Simulation summary

orthorhombic Au<sub>2</sub>Cu<sub>2</sub>Pd (Cmc2<sub>1</sub>) | DFT-r2SCAN | L* (CIELAB colour): 82 | a*: 0.00 | CIELAB yellow-blue coordinate b*: 5 | C* value in CIELAB color space: 5